* vanadium iron ruthenium arsenide V₂FeRuAs₂ (Pm): r²SCAN shortest V–Fe distance 2.33 angstrom, shortest Fe–As distance 2.35 angstrom, shortest V–Ru distance 2.44 angstrom
* lanthanum telluride La₂Te₃ (Pnma): r2SCAN + SOC valence-band spin splitting Δv 0.00 meV, k-linear spin-splitting coefficient of the valence band 0.00 eV Å, CB spin splitting 0.00 meV, spin-splitting coefficient αCB 0.00 eV Å
* CaRuIr2Ga4 (R-3m): r²SCAN electric field gradient (EFG) Vzz at calcium nuclei -0.53 ×10²¹ V/m², EFG asymmetry parameter η at the Ca site 0.00, absolute value of the nuclear quadrupole coupling constant of calcium 0.523 MHz, highest nuclear quadrupole resonance frequency of calcium 0.112 MHz, electric field gradient (EFG) Vzz at ruthenium nuclei -2.62 ×10²¹ V/m², EFG asymmetry parameter η at the Ru site 0.00
* C₁₂H₁₂Ag₂CoN₈ (P-42₁c): r2SCAN+rVV10 shifted to the HSE06 gap real part of the refractive index at 589 nm with the electric field perpendicular to c 1.79, c-axis refractive index at 589 nm 1.77
* Sr₂Au₄In₃ intermetallic (Cmce): r²SCAN total DOS at the Fermi energy calculated with SOC 0.37 per eV per atom
* Pd2Cu5Au2 (C2/m): r²SCAN Pd 4d partial density of states at the Fermi level per eV per Pd atom 0.27, Cu 3d partial density of states at the Fermi level per eV per Cu atom 0.11, Au 5d partial density of states at the Fermi level per eV per Au atom 0.085
* Li2HP3O9 (P1): r²SCAN shortest H–O distance 1.04 angstrom, shortest P–O distance 1.48 angstrom, shortest Li–O distance 2.05 angstrom
* C8H20AuClN4O2 (C2/c): r2SCAN+rVV10 C 2p PDOS per atom integrated over occupied states 2.8, C 2p-band center vs. VBM (occupied states) -4.99 eV, O 2p PDOS per atom integrated over occupied states 4.8, O 2p-band center vs. VBM (occupied states) -3.78 eV, Cl 3p PDOS per atom integrated over occupied states 5.6, Cl 3p-band center vs. VBM (occupied states) -1.19 eV